Crystal	System	Functional	Remark	Result
rocksalt-structured GaN with 12.5% of its cation sites taken by Ca and 12.5% by Zr	σ = 0, single SQS configuration, Ga36Ca6Zr6N48	r2SCAN+rVV10	-	average effective coordination number of Ga 4.3; average length of bonds to Ga 2.027 angstrom; average effective coordination number of Zr 5.3; average length of bonds to Zr 2.186 angstrom; average effective coordination number of Ca 5.7; average length of bonds to Ca 2.428 angstrom
an extra Rh atom in amorphous Ti47N33O20	relaxed from the largest voids, mean over sites	DFT-r2SCAN	a learned potential made the glass	atoms-in-molecules (AIM) charge on Rh at the saddle of the easiest diffusion jump -0.28 e; Bader volume of Rh at the transition state of the easiest hop 19.0 Å³; magnetic moment of Rh at the saddle point of the lowest-barrier hop 0.0 Bohr magnetons; first-neighbor distance of Rh at the saddle of the hop with the lowest activation energy 2.05 angstrom
hydroxylated monoclinic HfO2(-111), with 2.3 terminal OH and 2.3 bridging OH per nm²	Br atom (in Br3Hf; bonded to Hf) of reacted HfBr4 (split into Br3Hf (on Hf and O) and Br (on Hf)), coverage 0.76 per nm²	PBEsol ΔSCF on r2SCAN+rVV10 geometries	its lab check passed, but had no case like this; other products may be lower	Br 3d5/2 core-level binding energy (CLBE, from the surface's pre-adsorption vacuum level, aligned to one measured peak) 74.04 eV
the reaction Ru(PF2)2(PF3)2* → Ru(PF2)2(PF3)* + PF3* on Ru(0001)	-	optB88-vdW//rev-vdW-DF2	the same calculation in rev-vdW-DF2 missed its lab check	Ea from the adsorbed reactant 0.68 eV